When BaSb2O6 [P4/mmm] (-2% biaxial strain in the (001) plane) is calculated with PET-OMAD-S (machine-learned potential), the energy relative to the unstrained cell is 11.70 meV/atom and the mean in-plane stress, positive in tension is -6.835 GPa.
We ran GFN1-xTB (tight binding) on SnSi5 [I-4m2] (at 1.5 GPa) and found that its volume is 23.0 Å³ per atom.
When orthorhombic ordered In0.5Al0.5P0.5Sb0.5 [P222_1] is calculated with LDA (remark: without LO-TO splitting), the top optical phonon is 375 cm⁻¹.
We ran PBEsol on tetragonal BaRuAs [P4/nmm] and found that its density of states within about 0.2 eV of the Fermi level is 0.736 states/eV per atom.
We ran r2SCAN+SOC on Hf2ScN [P63/mmc] (+2.4% uniaxial strain along [11-20], other dimensions held) and found that its density of states within about 0.2 eV of the Fermi level is 0.774 states/eV per atom.
We ran HSEsol on hexagonal Hf4InSnN2 [P-6m2] and found that its density of states within about 0.2 eV of the Fermi level is 0.320 states/eV per atom.
When Nb2MoO8 [P1] (+2.4% biaxial strain in the (001) plane, other dimensions held) is calculated with HSE06, the computed smallest direct gap is 3.905 eV.
We ran HSE06 on Ga3In2Bi5 [I-4m2] (+0.8% biaxial strain in the (100) plane) and found that its density of states within about 0.2 eV of the Fermi level is 0.043 states/eV per atom, its energy relative to the unstrained cell is 1.066 meV/atom and its mean in-plane stress, positive in tension is 0.600 GPa.
When trigonal Ru2CuAl3 [P3m1] is calculated with PBEsol, the density of states within about 0.2 eV of the Fermi level is 0.561 states/eV per atom, the shear modulus (Hill average) is 85.57 GPa, the Young's modulus (Hill average) is 218.7 GPa, the elastic constant C11 is 279.6 GPa, the elastic constant C12 is 117.3 GPa and the elastic constant C13 is 83.87 GPa.
When rhombohedral KN3 [R-3m] is calculated with MS-PBEl, the computed smallest direct gap is 4.877 eV.
We ran HSEsol on Hf3Ta5V4 [I4mm] and found that its computed band gap is 0.00 eV.
When monoclinic Y2InSbTe6 [Cm] is calculated with HSE06+D3(BJ), the computed smallest direct gap is 1.282 eV and the hole mass (harmonic mean over directions) is 0.362 m_e.
We ran LAK on tetragonal Au2CdSiTe4 [I-42m] (remark: doubtful: it includes the strain energy of another functional's geometry) and found that its energy of formation is -0.18 eV per atom.
When orthorhombic AgSn2Te3 [Immm] (ε_[010] = +2%, uniaxial) is calculated with PET-MAD-S 1.6 (machine-learned potential), the energy relative to the unstrained cell is 2.777 meV/atom and the uniaxial stress, positive in tension is 1.415 GPa.
When tetragonal Ru2Cu [I4/mmm] is calculated with PET-OMat-S (machine-learned potential), the volume is 13.4 Å³ per atom.
When CuAl2-type Zr2Ni is calculated with PET-OMat-S (machine-learned potential), the lowest optical phonon at the zone centre (negative if imaginary) is 103.0 cm⁻¹.
We ran PBEsol on monoclinic HfSiGe2O8 [P2/m] and found that its static permittivity is 16.7.
When cubic HfCu3S4 [P-43m] is calculated with PBEsol, the bulk modulus is 37 GPa.
When tetragonal NaAlO2 [I-42d] is calculated with AFQMC, the cohesive energy is 5.399 eV/atom.
We ran HSE06 on Al2SSe2 [Cc] (-2% biaxial strain in the (010) plane) and found that its computed band gap is 3.65 eV.
When monoclinic ordered Mg0.8Zn0.2S0.4Te0.4Se0.2 [Cm] is calculated with r2SCAN, the density is 3.502 g/cm³, the mean distance to the nearest neighbour is 2.500 Å, the lattice constant a is 21.85 Å, the lattice constant b is 4.237 Å, the lattice constant c is 5.964 Å and the β of the conventional cell is 105.6 °.
When cubic ZrRuTe [F-43m] is calculated with PBEsol (remark: doubtful), the static permittivity is 27.0.
When Ag2CaGeCl6 [R3] is calculated with PBEsol (remark: without LO-TO splitting), the top optical phonon is 238 cm⁻¹.
When YRh2Ga3 [P6/mmm] is calculated with PET-MAD-S 1.6 (machine-learned potential) (remark: without LO-TO splitting), the top optical phonon is 283 cm⁻¹.
When C40 VSi2 [P6422] is calculated with PBEsol, the resistivity at 300 K is 47.6 μΩ cm. In experiments on it, the resistivity is 66.5 μΩ cm (bulk cast sputtering target).
We ran MACE-MPA-0 (machine-learned potential) on rhombohedral LiSc2TaO6 [R3] and found that its elastic constant C44 is 52.29 GPa, its Poisson's ratio (Hill average) is 0.236, its longitudinal speed of sound in a polycrystal is 5.815 km/s, its transverse speed of sound in a polycrystal is 3.419 km/s and its elastic Debye temperature is 494.2 K.
When tetragonal Mo2RuNi [P4/mmm] is calculated with PET-OMat-S (machine-learned potential), the bulk modulus is 259 GPa.
When chalcopyrite CuBSe2 is calculated with MACE-MPA-0 (machine-learned potential), the energy of formation is -0.13 eV per atom.
When Tl2SnCd2Te4 [C2/m] is calculated with r2SCAN, the mean distance from the Cd site to its 4 nearest neighbours is 2.880 Å.
When Zr2Ag3 [P4/nmm] (+1% biaxial strain in the (100) plane) is calculated with HSE06, the density of states within about 0.2 eV of the Fermi level is 0.489 states/eV per atom, the energy relative to the unstrained cell is 0.946 meV/atom and the mean in-plane stress, positive in tension is 0.833 GPa.
We ran r2SCAN on rhombohedral ordered SnPbS0.5Se1.5 [R3m] and found that its density is 6.881 g/cm³, its mean distance to the nearest neighbour is 2.947 Å, its lattice constant a is 4.271 Å, its lattice constant c is 42.19 Å and its mean distance from the Pb site to its 6 nearest neighbours is 3.063 Å.
When tetragonal IrCu8 [I4/mmm] (ε_[110] = -0.75%, uniaxial) is calculated with r2SCAN, the mean transverse strain is 0.329 %.